Simulation summary

With r²SCAN+rVV10, we obtain for polar orthorhombic (Pca21) ZrO2 with Lu on 6.25% of the cation sites and Nb on 6.25% of the cation sites (zero external stress, one special quasi-random Zr28Lu2Nb2O64 cell, domain-wall-free switching with interchange of the spacer and polar layers) (remark: this method missed its lab check; another path to the same state is lower; real films switch at far lower fields) an Ec,int from the path's maximum slope, forward direction of 14.5 MV/cm and an intrinsic coercive field for backward switching, from the steepest slope of the energy path of 14.6 MV/cm.
With r²SCAN+rVV10//rev-vdW-DF2, we obtain for dissociation of adsorbed SiHF3 into SiHF2* and F* on Si-terminated NbSi2(10-12) (remark: not checked against measurements) an energy change of the surface reaction, each species adsorbed on its own of -0.32 eV.
Calculations on interstitial Cu in zinc-blende BP (F-43m) (charge +1, no free-carrier scattering) with PBEsol (partly with r²SCAN force constants) + T-matrix and Boltzmann transport (remark: the same calculation in r2SCAN missed its lab check on dopants that give free carriers) yield a number density of defects degrading the 300 K lattice thermal conductivity by 10% of 1.4e+18 cm⁻³ and a number density of defects degrading the 300 K lattice thermal conductivity by 50% of 4.3e+19 cm⁻³.
Calculations on O adatom on Ru(0001) precovered with 5.9 CO per nm² (lateral cell area: 1.02 nm²) with rev-vdW-DF2 yield a smallest bond length between O of the adsorbate and Ru of the surface of 1.99 Å.
Calculations on the reaction [C4H9O3P]H* + MoO2Cl2 → [C4H9O3P]MoO2Cl* + HCl at a full inhibitor layer of butylphosphonic acid (bound by BuPO3H2 + OH* → PC4H10O3* + H2O; 3.4 per nm²), less one molecule per cell, on amorphous MoO3, OH coverage 4.1 nm⁻² (native MoOx model) (at a gas pressure of 10 Pa, in a 1.46 nm² simulation cell) with transition-state theory on optB88-vdW//r²SCAN+rVV10 (remark: not checked against measurements; a structure isn't fully relaxed; from a constrained structure, not a true saddle; one patch of a glass that a learned potential made; the reference layer relaxed to a lower form; with estimated vibrations) yield a log10 of the net rate per site in s⁻¹ at 250 °C, ignoring competing reactions of -0.8, a log10 of the net rate per site in s⁻¹ at 400 °C, ignoring competing reactions of -0.8 and a log10 of the net rate per site in s⁻¹ at 550 °C, ignoring competing reactions of -0.8.
With HSE06 ΔSCF on r²SCAN+rVV10 geometries, we obtain for a Si atom (in C3H9OSi; bonded to O and 2 C, and to O of the surface) of the adsorbed product of the step O-H* + SiMe3(OMe) → O-SiMe2(OMe)* + CH4 on amorphous SiO2 surface with OH at an areal density of 4.1 nm⁻² (adsorbed at an areal density of 0.69/nm²) (remark: not checked against measurements; one small patch, and a learned potential made the glass; the surface is metastable, as it has a lower form; the product may have lower forms) a core-level Si 2p3/2 binding-energy shift (relative to Si bonded to O and 3 C in gaseous SiMe3(OMe)) of 1.06 eV.
Calculations on 1L-MoS2 on polar 1L-Al2Se3 (α-In2Se3 type) (√3×√3 polar layer rotated 30° and strained to the 2×2 MoS2 lattice, with its polarization and tetrahedrally coordinated side toward the overlayer) with HSE06 on r²SCAN+rVV10 geometries (remark: not checked against measurements) yield a theoretical energy gap of 0.73 eV.
Calculations on an isolated system of one neutral rhodium atom and one neutral palladium atom (for the lowest state found, signed by the polarity of the palladium end) with scalar-relativistic r²SCAN yield a dipole moment with the atoms 0.35 Å apart of -1.30 D, a dipole moment with the atoms 0.4 Å apart of -0.40 D, a dipole moment with the atoms 0.45 Å apart of -0.66 D, a dipole moment with the atoms 0.5 Å apart of -0.76 D, a dipole moment with the atoms 0.6 Å apart of -0.72 D and a dipole moment with the atoms 0.7 Å apart of -0.30 D.
With LDA on r²SCAN+rVV10 geometries, we obtain for a Pca2_1 HfO2 (111) slab in vacuum (5 cation layers) (c as the polar axis, uptake of 2 H2O per surface in a 45 Å² cell) (remark: not checked against measurements) an energy of the parent bulk crystal relative to the bulk monoclinic (P21/c) phase of 48.6 meV per cation.
With scalar-relativistic r²SCAN, we obtain for an isolated system of one neutral nitrogen atom and one neutral gallium atom (lowest electronic state found, unrestricted calculation) a S² expectation value at an internuclear distance of 0.4 Å of 0.00, a S² expectation value at an internuclear distance of 0.45 Å of 0.00, a S² expectation value at an internuclear distance of 0.5 Å of 0.00, a S² expectation value at an internuclear distance of 0.6 Å of 0.00, a S² expectation value at an internuclear distance of 0.7 Å of 0.00 and a S² expectation value at an internuclear distance of 0.8 Å of 0.00.
Calculations on a Ga antisite on the As site in ZB gallium(III) arsenide (-1 charge state, S = 1/2, near-C3v symmetry) with DD-PBE0 on HSE06 geometries yield a combined contribution of all arsenic atoms to the net spin magnetisation of 0.42 electrons and a combined contribution of all gallium atoms to the net spin magnetisation of 0.58 electrons.
Calculations on RuCp2 adsorbed on bare InP(110) (coverage 0.68 × 10¹⁴ cm⁻², molecular state) with r²SCAN+rVV10 yield an adsorbate net charge from Bader analysis of 0.03 e and a VL shift upon adsorption of -0.61 eV.
Calculations on the reaction CH3O* → HCHO* + H* on Si-terminated tetragonal WSi2(112) with rev-vdW-DF2 (remark: not checked against measurements) yield an energy change of the surface reaction, each species adsorbed on its own of 0.28 eV.
Calculations on subsurface H_i beneath Al/Sc-terminated Al3Sc(111) (weakest-bound H at 10.3 atoms/nm² (9/cell), most stable subsurface site at depth ≤ 2.15 Å, others still adsorbed) with r²SCAN+rVV10 on rescaled rev-vdW-DF2 geometries (remark: the same calculation in rev-vdW-DF2 missed its lab check on pure metals) yield a relative energy vs. surface H of 0.22 eV.
With LAK, we obtain for ZnNi2La2 (Immm) (r2SCAN-relaxed structure, a < b < c) a specific Sharvin conductance, (001) plane of 0.318 ×10¹⁵ S/m², a specific Sharvin conductance, (100) plane of 0.551 ×10¹⁵ S/m², a specific Sharvin conductance, (010) plane of 0.446 ×10¹⁵ S/m², a specific Sharvin conductance, (110) plane of 0.494 ×10¹⁵ S/m², a specific Sharvin conductance, (101) plane of 0.516 ×10¹⁵ S/m² and a specific Sharvin conductance, (011) plane of 0.425 ×10¹⁵ S/m².
Calculations on the gas-phase reaction WCl2(NH2)4 → WCl(NH2)4 + Cl with ωB97M-V//PBE0-D3(BJ) yield a DH_298 (bond dissociation enthalpy) of 221.6 kJ mol⁻¹, a reaction Gibbs energy, ΔrG, at T = 298 K and p = 1 bar of 177 kJ mol⁻¹, a reaction Gibbs energy, ΔrG, at T = 500 K and p = 1 bar of 146 kJ mol⁻¹ and a reaction Gibbs energy, ΔrG, at T = 700 K and p = 1 bar of 115 kJ mol⁻¹.